First-principles data

| compound | space group | system | functional | remark | result |
|---|---|---|---|---|---|
| tetragonal V-Rh-In compound VRh₆In | P4/mmm | - | GGA-PBEsol | - | bulk modulus 247 GPa |
| tetragonal beryllium tin lead antimonide (Be₂SnPbSb₄) | I4̄ | - | GGA-PBEsol | - | density of states within about 0.2 eV of the Fermi level 0.108 states/eV per atom |
| trigonal tin zinc selenide (SnZnSe₂) | P3m1 | - | GW (G0W0@HSE06) | - | theoretical smallest direct gap 1.384 eV |
| rhombohedral magnesium lanthanum tin oxide (MgLa₂SnO₆) | R3̄ | - | LDA | - | formation energy -3.21 eV per atom |
| monoclinic silver cadmium chloride (Ag₂CdCl₄) | C2/m | - | HSE06 | doubtful: it includes the strain energy of another functional's geometry | formation energy -0.83 eV per atom |
| rhombohedral iron indium tantalum oxide (Fe₂InTaO₆) | R3 | - | LDA | doubtful: it includes the strain energy of another functional's geometry | formation energy -1.96 eV per atom |
| HgZnSSe | R3m | -3% biaxial strain in the (0001) plane | LDA | - | lowest optical phonon at the zone centre (negative if imaginary) 28.83 cm⁻¹ |
| trigonal Fr₃HBr₂ | P3̄m1 | with the lattice vectors of Fr₃HCl₂ | r²SCAN | - | shear modulus (Hill average) 5.64 GPa; Young's modulus (Hill average) 15.05 GPa; elastic constant C11 20.77 GPa; elastic constant C12 9.06 GPa; elastic constant C13 14.31 GPa |
| PdIn2F5 | P4/mmm | -1% biaxial strain in the (001) plane | r²SCAN | doubtful: the k-mesh, or the interpolation on it, may be too coarse | reflectance at 589 nm 3.642 %; refractive index at 589 nm 1.467; extinction coefficient at 589 nm 0.060 |
| tetragonal Ce-Y-In compound CeY₂In₃ | P4/mmm | - | GGA-PBEsol | - | volume 25.5 Å³ per atom |
| tetragonal Ti-Fe-Ag compound Ti₃Fe₂Ag | P4/mmm | - | GGA-PBEsol | - | density of states within about 0.2 eV of the Fermi level 0.709 states/eV per atom; shear modulus (Hill average) 67.13 GPa; Young's modulus (Hill average) 177.1 GPa; elastic constant C11 312.0 GPa; elastic constant C12 80.85 GPa; elastic constant C13 118.8 GPa |
| trigonal Ca₃Sc₃Ge₂TaO₁₄ | P321 | - | GGA-PBEsol | - | volume 13.3 Å³ per atom |